r2SCAN run on Ba2AuZn3Sn4 (P-4m2, #115) finished: states at the Fermi level per eV per atom of its element (Ba 5d) = 0.27, states at the Fermi level per eV per atom of its element (Au 5d) = 0.11, states at the Fermi level per eV per atom of its element (Zn 3d) = 0.008, states at the Fermi level per eV per atom of its element (Sn 5s) = 0.029, states at the Fermi level per eV per atom of its element (Sn 5p) = 0.41
r2SCAN run on K3Pu(PO4)2 (P21/m) finished: magnetisation = 0.29 T